{"formula": "hexagonal PbNiLu", "sg": "P6̄2m", "case": "structure optimized with r2SCAN", "xc": "GGA-PBEsol", "G/A (ballistic) across (0001) [×10¹⁵ S/m²]": 0.514, "G/A (ballistic) across (101̄0) [×10¹⁵ S/m²]": 0.191, "G/A (ballistic) across (112̄0) [×10¹⁵ S/m²]": 0.187, "G/A (ballistic) across (101̄1) [×10¹⁵ S/m²]": 0.465}
{"formula": "rock-salt titanium carbide", "case": "vanadium at the Ti position", "xc": "GGA-PBEsol", "remark": "not checked against measurements", "defect relaxation volume [Å^3]": -2.7, "dE_f/dε for biaxial strain in the (001) plane, tension positive [meV/%]": 70, "slope of defect formation energy vs. axial tensile strain, uniaxial stress in the [100] direction [meV/%]": 29}
{"formula": "SiMeCl3 adsorbed on Si(100)-(2×1), with one OH and one H on each dimer, and every OH on the same side of the row", "case": "associative (non-dissociative) adsorption at 0.85 nm⁻²", "xc": "HSE06-D3//r²SCAN+rVV10", "remark": "not checked against measurements; the clean slab may have lower forms", "binding energy to the surface (negative if bound) [eV]": -0.52}
{"formula": "otherwise H-covered 4H-SiC(0001)", "case": "reaction H(g) + F* → HF(g) (abstraction by a radical) at a surface Si atom, a neighbouring Si bears H, 0.98 nm² cell", "xc": "rev-vdW-DF2//r²SCAN+rVV10", "remark": "r2SCAN+rVV10 missed its lab check on barriers; its electronic state is in doubt", "activation energy with respect to the adsorbed reactant [eV]": 1.12, "apparent activation energy (TS relative to the separated reactants) [eV]": 1.06, "reverse barrier from the adsorbed products [eV]": 0.73, "overall reaction barrier, maximum energy rise from any state to a subsequent state, including product desorption [eV]": 1.12}
{"formula": "methylated amorphous SiO₂ as a model for SiOCH, with 2.8 Si–CH₃ nm⁻² and 1.4 OH nm⁻²", "case": "reaction O-H* + RuCpEt(CO)2 → O-Ru(C5H5)(CO)2* + C2H6 (RuCpEt(CO)2 = dicarbonyl(cyclopentadienyl)(ethyl)ruthenium), 1.45 nm² supercell, gas pressure 10 Pa", "xc": "transition-state theory on rev-vdW-DF2//r²SCAN+rVV10", "remark": "this method missed its lab check on sticking probabilities; a lower path may exist; one patch of a glass that a learned potential made; the slab may have a lower form; with estimated vibrations", "log10(r_net / s⁻¹) per site at 150 °C, competing reactions neglected": -11.4, "log10(r_net / s⁻¹) per site at 250 °C, competing reactions neglected": -9.5, "log10(r_net / s⁻¹) per site at 350 °C, competing reactions neglected": -8.1, "log10(r_net / s⁻¹) per site at 450 °C, competing reactions neglected": -7.2}
{"formula": "appearance of F⁺ from gaseous BF(OH₂) under electron impact (co-products: B(OH₂) + 2 e⁻)", "xc": "ωB97M-V//ωB97X-D3(BJ)", "remark": "not checked against measurements; the neutral has a lower form", "reaction threshold energy from thermochemistry at 0 K [eV]": 25.13}
{"formula": "one adsorbed Ir atom at a B-type step (triangular microfacet) of Ir(111) with an alternating Ir–Mg step edge", "xc": "transition-state theory on r²SCAN+rVV10", "remark": "this method missed its lab check on barriers; the adatom is metastable, as it's lower once it enters or rearranges the surface; the added element's arrangement is assumed", "per-path rate constant for hopping along the foot of the step at 25 °C [s⁻¹]": 0.57, "per-path rate constant for hopping along the foot of the step at 100 °C [s⁻¹]": 190, "per-path rate constant for hopping along the foot of the step at 250 °C [s⁻¹]": 140000, "per-path rate constant for hopping along the foot of the step at 400 °C [s⁻¹]": 5.6e+06}
{"formula": "amorphous Al₂O₃ surface at a coverage of 7.2 OH per nm²", "case": "F atom (bonded to Mo; accepting an H bond from O; F-Mo 1.95 Å) of intact adsorbed MoF6, adsorption density 0.90 nm⁻²", "xc": "HSE06 ΔSCF on r²SCAN+rVV10 geometries", "remark": "its lab check passed, but had no case like this; one small patch, and a learned potential made the glass; the surface is metastable, as it has a lower form; includes a rearrangement of the slab; at best metastable, as a reacted form is lower; a bond of the surface opens", "fluorine 1s ionisation energy referred to the adsorbate-free surface's vacuum level after calibration against a single measured line [eV]": 689.54}
{"formula": "monoclinic IGZO (InGaZnO₄)", "sg": "P2/m", "case": "Zn antisite on the Ga site (Zn_{Ga}), ordered cation arrangement, net magnetization 2 μB (q = +1), 1 μB (q = 0), local-minimum rather than ground-state structure for q = +1", "xc": "HSE06 + one-dimensional multiphonon theory", "remark": "from an extrapolated curve; near or past the s-wave limit, so it only shows fast capture; such values missed their lab check badly, and real capture can be far faster", "hole capture cross-section σp at 300 K via direct multiphonon emission, defect charge q = 0 before capture [cm²]": 6.5e-17, "hole capture cross-section σp at 150 K via direct multiphonon emission, defect charge q = 0 before capture [cm²]": 2.7e-18, "hole capture cross-section σp at 450 K via direct multiphonon emission, defect charge q = 0 before capture [cm²]": 2.3e-16, "Cp (300 K, direct multiphonon capture, defect charge q = 0 before capture) [cm³/s]": 5.3e-10, "activation energy of the hole capture cross section near 300 K for charge state 0 [eV]": 0.10}
{"formula": "transition state of the gas-phase reaction Hf(CH3)2Cp2 + Si(NH2)4 → Hf(NHSi(NH2)3)(CH3)Cp2 + CH4", "case": "singlet path; second reactant: a molecular model of an amino group; surface modeled: silicon nitride", "xc": "ωB97X-D3(BJ)", "d(Hf–C) of the breaking bond [angstrom]": 2.64, "Hf-C Mayer bond order (breaking bond)": 0.59, "d(H–N) of the breaking bond [angstrom]": 1.27, "H-N Mayer bond order (breaking bond)": 0.31, "Hf···N separation in the nascent bond [angstrom]": 2.30, "MBO(Hf···N) for the bond being formed": 0.60}
{"formula": "CF/Cu(111)", "xc": "rev-vdW-DF2", "remark": "this method missed its lab check", "reaction energy to form it from the gases CH₄, HF and H₂ [eV]": 3.05}
{"formula": "appearance of F⁺ from gaseous CFI₃ under electron impact (co-products: CI₃ + 2 e⁻)", "xc": "B2GP-PLYP-D3(BJ)//ωB97X-D3(BJ)", "remark": "this method's mean absolute error is over its lab check's limit", "reaction threshold energy from thermochemistry at 0 K [eV]": 21.49}